Simulation summary

1. orthorhombic Zr3Ti2Si3 in Fmm2, no. 42: DFT (r2SCAN) maximum local moment m_max 0.68 Bohr magnetons, magnetisation μ0M 0.22 T, magnitude of the spin polarization at the Fermi level 44 %, lowest energy among non-FM spin configurations, referenced to FM 6 meV per magnetic atom
2. orthorhombic CuO2 in Pnnm, no. 58: r²SCAN+U+rVV10 maximum local moment m_max 0.62 Bohr magnetons, magnetisation μ0M 0.00 T, lowest energy among non-FM spin configurations, referenced to FM -44 meV per magnetic atom
3. cubic Co3VN4 in P-43m, no. 215: DFT (r2SCAN) maximum local moment m_max 1.75 Bohr magnetons, magnetisation μ0M 0.29 T, magnitude of the spin polarization at the Fermi level 47 %, lowest energy among non-FM spin configurations, referenced to FM -59 meV per magnetic atom
4. CoAl2O4 in Fd-3m: hybrid DFT (HSE06) maximum local moment m_max 2.50 Bohr magnetons, magnetisation μ0M 0.00 T, lowest energy among non-FM spin configurations, referenced to FM -10 meV per magnetic atom [experiment: ordered moment = 1.9 μB (spinel, for Co, collinear, along [001])]